DFT results

P63/mcm Zr5Si3(0001) on P-3m1 AgScSe2(0001)
functional: r2SCAN+rVV10
minimum interfacial distance: 2.53 Å
interface dipole: -0.599 eV